{"formula": "a parallel bilayer of CdBr2 on InSe in AbbA BcA stacking", "case": "sites lettered from the bottom, anions in capitals, strained to a common lattice", "xc": "rev-vdW-DF2", "remark": "not checked against measurements", "valence band edge Ev relative to the vacuum above the top surface [eV]": -6.095, "conduction band minimum relative to the top vacuum level [eV]": -4.668}
{"formula": "MoSSe/WSe2 bilayer (AbA BaB stacking, top layer ordered Se-Mo-S from the interface outward)", "case": "sites lettered from the bottom, anions in capitals, strained to a common lattice", "xc": "LDA", "remark": "not checked against measurements", "valence band edge Ev relative to the vacuum above the top surface [eV]": -5.997, "conduction band minimum relative to the top vacuum level [eV]": -4.779}
{"formula": "4-layer MoS2 with mixed 3R/2H stacking (AbA BcB CbC AcA)", "case": "sites lettered from the bottom, anions in capitals", "xc": "rev-vdW-DF2", "remark": "not checked against measurements", "valence band edge Ev relative to the vacuum above the top surface [eV]": -5.506, "conduction band minimum relative to the top vacuum level [eV]": -4.519}
{"formula": "4-layer stack of H-MoTe2 in AbA BaB AbA BaB stacking", "case": "sites lettered from the bottom, anions in capitals", "xc": "LDA", "remark": "not checked against measurements", "valence band edge Ev relative to the vacuum above the top surface [eV]": -4.976, "conduction band minimum relative to the top vacuum level [eV]": -4.244}
{"formula": "bilayer of WSSe (Se-W-S from the bottom) on MoSSe (S-Mo-Se from the bottom) in AbA BcB stacking", "case": "sites lettered from the bottom, anions in capitals, strained to a common lattice", "xc": "HSE06 on r²SCAN+rVV10 geometries", "remark": "not checked against measurements", "vacuum-aligned VBM at Γ (upper-side vacuum) [eV]": -6.131, "VBM weight on layer 1 from the bottom [%]": 27, "VBM weight on layer 2 from the bottom [%]": 73, "conduction band minimum at K relative to the top vacuum level [eV]": -4.385, "wavefunction weight on layer 1 from the bottom at the conduction band edge Ec [%]": 100, "wavefunction weight on layer 2 from the bottom at the conduction band edge Ec [%]": 0.00}
{"formula": "an SnS-type monolayer of SnTe", "case": "relaxed from a polar start", "xc": "PBEsol with spin-orbit coupling", "remark": "not checked against measurements; it has no polar well", "valence-band maximum (VBM) energy referenced to the upper vacuum level, at a fraction 0.80 of the path from Γ to Y [eV]": -3.949, "conduction band minimum relative to the vacuum above (at 0.80 of the way from Γ to X) [eV]": -3.521}
{"formula": "bilayer PtS2 (antiparallel, AbC AcB stacking)", "case": "at +4% biaxial strain, sites lettered from the bottom, anions in capitals", "xc": "rev-vdW-DF2", "remark": "not checked against measurements", "valence band edge Ev relative to the vacuum above the top surface [eV]": -5.969, "conduction band minimum relative to the top vacuum level [eV]": -5.125}
{"formula": "parallel-stacked bilayer WS2 in AbA BcB registry", "case": "under a vertical pressure of 2 GPa, sites lettered from the bottom, anions in capitals", "xc": "rev-vdW-DF2", "remark": "not checked against measurements", "valence band edge Ev relative to the vacuum above the top surface [eV]": -5.457, "conduction band minimum relative to the top vacuum level [eV]": -4.181}
{"formula": "a parallel bilayer of HfS2 on GaS in AbbA CaB stacking", "case": "sites lettered from the bottom, anions in capitals, strained to a common lattice", "xc": "optB86b-vdW", "remark": "not checked against measurements", "valence band edge Ev relative to the vacuum above the top surface [eV]": -6.253, "conduction band minimum relative to the top vacuum level [eV]": -5.326}
{"formula": "AbbA CbA-stacked antiparallel heterobilayer of PtSe2 on GaSe", "case": "sites lettered from the bottom, anions in capitals, strained to a common lattice", "xc": "r²SCAN+rVV10", "remark": "not checked against measurements", "valence-band maximum (VBM) energy referenced to the upper vacuum level, at a fraction 0.21 of the path from Γ to K [eV]": -5.741, "VBM weight on layer 1 from the bottom [%]": 42, "VBM weight on layer 2 from the bottom [%]": 58, "lowest conduction-band energy referred to the vacuum above (at 0.48 of the way from the zone centre to M) [eV]": -4.402, "wavefunction weight on layer 1 from the bottom at the conduction band edge Ec [%]": 5, "wavefunction weight on layer 2 from the bottom at the conduction band edge Ec [%]": 95}
{"formula": "monolayer α-In2Se3", "case": "at +2% biaxial strain, relaxed from a polar start, fourfold metal below and sixfold above", "xc": "LDA", "remark": "not checked against measurements", "valence band edge Ev relative to the vacuum above the top surface [eV]": -6.599, "conduction band minimum relative to the top vacuum level [eV]": -5.917}
{"formula": "an antiparallel bilayer of PtSe2 on HfS2 in AbC AcB stacking", "case": "sites lettered from the bottom, anions in capitals, strained to a common lattice", "xc": "r²SCAN+rVV10", "remark": "not checked against measurements", "VB maximum at 0.16 of the Γ-to-M segment (upper vacuum level set to zero) [eV]": -5.888, "VBM weight on layer 1 from the bottom [%]": 0.00, "VBM weight on layer 2 from the bottom [%]": 100, "conduction band edge at M with respect to the vacuum level above the slab [eV]": -5.109, "wavefunction weight on layer 1 from the bottom at the conduction band edge Ec [%]": 99, "wavefunction weight on layer 2 from the bottom at the conduction band edge Ec [%]": 1}
{"formula": "CuInP2S6 (monolayer, structure type CuInP2S6)", "case": "at -1% biaxial strain, relaxed from a polar start, dipole pointing up", "xc": "r2SCAN", "remark": "not checked against measurements", "valence band edge Ev relative to the vacuum above the top surface [eV]": -5.946, "conduction band minimum relative to the top vacuum level [eV]": -3.808}
{"formula": "5-layer stack of WSe2 in AbA CaC AbA BaB AcA stacking", "case": "sites lettered from the bottom, anions in capitals", "xc": "rev-vdW-DF2", "remark": "not checked against measurements", "valence band edge Ev relative to the vacuum above the top surface [eV]": -5.149, "conduction band minimum relative to the top vacuum level [eV]": -4.102}
{"formula": "stack of α-In2Se3-type Ga2Se3 (fourfold side down), α-In2Se3-type Ga2Se3 (fourfold side up) and α-In2Se3-type Ga2Se3 (fourfold side down) (bottom to top) in AbBcA BcAaB AbBcA stacking", "case": "sites lettered from the bottom, anions in capitals", "xc": "r²SCAN+rVV10", "remark": "not checked against measurements", "VB maximum at 0.32 of the Γ-to-M segment (upper vacuum level set to zero) [eV]": -6.352, "VBM weight on layer 1 from the bottom [%]": 52, "VBM weight on layer 2 from the bottom [%]": 48, "VBM weight on layer 3 from the bottom [%]": 1, "vacuum-aligned CBM at the Gamma point (top-side vacuum reference) [eV]": -5.144, "wavefunction weight on layer 1 from the bottom at the conduction band edge Ec [%]": 18}
{"formula": "trilayer with MoS2 outer layers, a WS2 middle layer and an AbA CaC AbA arrangement", "case": "sites lettered from the bottom, anions in capitals, strained to a common lattice", "xc": "optB86b-vdW", "remark": "not checked against measurements", "valence band edge Ev relative to the vacuum above the top surface [eV]": -5.514, "conduction band minimum relative to the top vacuum level [eV]": -4.372}
{"formula": "antiparallel bilayer of GaS in AbbA BaaB stacking", "case": "sites lettered from the bottom, anions in capitals", "xc": "LDA", "remark": "not checked against measurements", "valence band edge Ev relative to the vacuum above the top surface [eV]": -6.089, "conduction band minimum relative to the top vacuum level [eV]": -4.121}
{"formula": "an SnS-type monolayer of GeSe", "case": "at +2% biaxial strain, relaxed from a polar start", "xc": "HSE06 on r²SCAN+rVV10 geometries", "remark": "not checked against measurements", "valence band maximum relative to the vacuum above (at 0.75 of the way from Γ to X) [eV]": -5.365, "conduction band minimum relative to the vacuum above (at 0.76 of the way from Γ to X) [eV]": -3.155}
{"formula": "parallel-stacked bilayer MoSe2 in AbA BcB registry", "case": "at +1% biaxial strain, sites lettered from the bottom, anions in capitals", "xc": "LDA", "remark": "not checked against measurements", "valence band edge Ev relative to the vacuum above the top surface [eV]": -5.265, "conduction band minimum relative to the top vacuum level [eV]": -4.221}
{"formula": "GaS(1L)/Ga2S3(1L) stack (polar Ga2S3, α-In2Se3 prototype)", "case": "1×1 on 1×1 cells, the polar layer strained to fit, the polar layer's dipole towards GaS, which lies on its fourfold side", "xc": "rev-vdW-DF2", "remark": "not checked against measurements", "valence band edge Ev relative to the vacuum above the top surface [eV]": -5.513, "conduction band minimum relative to the top vacuum level [eV]": -4.052}
{"formula": "α-In2Se3-structured Ga2S3 single layer", "case": "at -1% biaxial strain, relaxed from a polar start, fourfold metal below and sixfold above", "xc": "r2SCAN", "remark": "not checked against measurements", "valence band edge Ev relative to the vacuum above the top surface [eV]": -7.091, "conduction band minimum relative to the top vacuum level [eV]": -4.922}
{"formula": "bilayer SnS2 (antiparallel, AbC AcB stacking)", "case": "under a vertical pressure of 2 GPa, sites lettered from the bottom, anions in capitals", "xc": "rev-vdW-DF2", "remark": "not checked against measurements", "valence band edge Ev relative to the vacuum above the top surface [eV]": -6.793, "conduction band minimum relative to the top vacuum level [eV]": -5.525}
{"formula": "H-MoSTe/MoSe2 van der Waals bilayer (AbA CaC, upper layer ordered S-Mo-Te from the interface)", "case": "sites lettered from the bottom, anions in capitals, strained to a common lattice", "xc": "rev-vdW-DF2", "remark": "not checked against measurements", "valence band edge Ev relative to the vacuum above the top surface [eV]": -3.880, "conduction band minimum relative to the top vacuum level [eV]": -3.530}
{"formula": "1L-InSe on polar 1L α-In2Se3", "case": "1×1 on 1×1 cells, the polar layer strained to fit, the polar layer's dipole towards InSe, which lies on its fourfold side", "xc": "HSE06 on r²SCAN+rVV10 geometries", "remark": "not checked against measurements", "VB maximum at 0.26 of the Γ-to-M segment (upper vacuum level set to zero) [eV]": -5.518, "VBM weight on layer 1 from the bottom [%]": 100, "VBM weight on layer 2 from the bottom [%]": 0.00, "vacuum-aligned CBM at the Gamma point (top-side vacuum reference) [eV]": -4.267, "wavefunction weight on layer 1 from the bottom at the conduction band edge Ec [%]": 38, "wavefunction weight on layer 2 from the bottom at the conduction band edge Ec [%]": 62}